Simulation summary

compound, symmetry, theory, result
rhombohedral Li2PdBr6, "R-3, No. 148", DFT (LDA), elastic stiffness constant C33 27.96 GPa; elastic stiffness constant C44 9.22 GPa; Poisson's ratio (Hill) 0.285
hexagonal BaPdAs, "P-6m2, No. 187", DFT-r2SCAN, elastic stiffness constant C33 93.59 GPa; elastic stiffness constant C44 24.83 GPa; Poisson's ratio (Hill) 0.327; longitudinal sound velocity v_l (polycrystalline) 3.846 km s⁻¹; shear sound speed (polycrystalline) 1.949 km s⁻¹; elastic-constant Debye temperature T_D 218.9 K